First-principles data

La4Hf3O12 (space group R-3), (10-17) surface
functional: r²SCAN
surface energy: 1.26 J/m²

Cs2SnTe4 (cesium tin telluride) (space group C2), (0 2 1) surface
functional: r2SCAN+rVV10
remark: perhaps lowered by a distortion
surface energy: 0.23 J/m²

Ag2MgSiTe4 (space group I-42m), temperature: 300
functional: GGA-PBEsol
lattice thermal conductivity along c at 300 K by the Boltzmann equation in PBEsol: 0.85 W/(m K)

GeSb2 (space group P-3m1), (01-12) surface
functional: r2SCAN+rVV10
surface energy: 0.51 J/m²